DFT results

Bi_W (site 1 of 3) in tungsten diselenide (WSe₂) (space group #187) (1 in 12) was studied in DFT-HSE06, where its calculated occupied-unoccupied gap equals 0.000 eV.

A neutral As vacancy in In3AlAs2Sb2 (space group Fmm2) (32-atom cell) was studied in r2SCAN+D3(BJ), where its calculated occupied-unoccupied gap equals 0.000 eV.

Within rVV10, Cl_S (site 3 of 3) in HfSn₃S₃Se₅ (space group #156) (1 in 9) is found to have a calculated occupied-unoccupied gap of 0.000 eV.

Within HSE06+D3(BJ), neutral Cd_Mg in MgCd₂SnO₄ (space group #38) (32-atom cell) is found to have a calculated occupied-unoccupied gap of 1.265 eV.

Neutral V_Ag (site 1 of 2) in AgS₂ (space group #13) (24-atom cell) was studied in DFT-HSE06, where its calculated occupied-unoccupied gap equals 0.000 eV.

Lu substituting for Ag in AgInTe2 (space group I-42d) (1 in 8) was studied in vdW-DF2, where its calculated occupied-unoccupied gap equals 0.000 eV.

Neutral V_Sn (next to 1 Ge, 2 Si and 1 Sn) in ordered Sn₀.₃₁₂₅Ge₀.₂₅Si₀.₄₃₇₅ (space group #6) (32-atom cell) was studied in WC, where its calculated occupied-unoccupied gap equals 0.000 eV.

Neutral V_P (site 7 of 7) in In₃GaAl₃P₇ (space group #8) (42-atom cell) was studied in DFT-PBEsol (remark: doubtful: it relaxed to a cell whose proportions differ from the given one's by over 8%), where its calculated occupied-unoccupied gap equals 0.000 eV.

Sn_Bi in indium bismuthide (InBi) (space group #186) (1 in 18) was studied in vdW-DF-cx, where its calculated occupied-unoccupied gap equals 0.000 eV.

Fe_Ni in wolframite-type nickel molybdate (1 in 4) was studied in HISS (remark: not the ground state), where its calculated occupied-unoccupied gap equals 1.806 eV, its total spin moment ms of the cell equals 10 Bohr magnetons and its maximum spin magnetic moment on a single atom equals 3.497 Bohr magnetons.

Neutral V_Tl (4-fold site) in KTl (space group #64) (24-atom cell) was studied in AM05, where its calculated occupied-unoccupied gap equals 0.000 eV.

Within DFT (LDA), CdInSbS (space group R3m) is found to have a calculated occupied-unoccupied gap of 0.000 eV.

Neutral Y_Au in Ba₂YAuO₆ (space group #225) (40-atom cell) was studied in mBEEF, where its calculated occupied-unoccupied gap equals 0.000 eV.

Within DSH, neutral V_Au in sodium aurate (NaAuO₂) (space group #63) (48-atom cell) is found to have a calculated occupied-unoccupied gap of 1.438 eV, a total spin moment ms of the cell of 3 Bohr magnetons and a maximum spin magnetic moment on a single atom of 0.813 Bohr magnetons.

Cd_V in MgV₂O₅ (space group #63) (8.33% Cd) was studied in DFT-r2SCAN, where its calculated occupied-unoccupied gap equals 0.000 eV.

Co substituting for Sn in rock-salt SnSe (space group Fm-3m) (6.25% Co) was studied in DFT-r2SCAN, where its calculated occupied-unoccupied gap equals 0.000 eV.